[PBE] pre-perovskite PbTiO3, -1% uniaxial strain along [110]: hole mass (harmonic mean over directions) = 1.230 m_e, energy relative to the unstrained cell = 0.486 meV/atom, uniaxial stress, positive in tension = -0.760 GPa